Calculated properties

When Al$_{2}$PdPt$_{3}$Y$_{2}$ in P3m1 is calculated with DFT-r2SCAN, the ħω_p,a is 5.1 eV and the plasma frequency ω$_{p}$ along c is 3.7 eV.
When PdYZn in P-62m is calculated with DFT-r2SCAN, the unscreened plasma energy ħω_pl is 3.8 eV, the v$_{F}$,rms is 0.38 ×10⁶ m/s, the spin-summed density of states at the Fermi energy is 0.75 per eV per atom, the λ is 0.68, the electron–phonon transport coupling constant λ$_{tr}$ is 0.72 and the energy below which phonons contribute 50% of the transport coupling constant λ$_{tr}$ is 12 meV.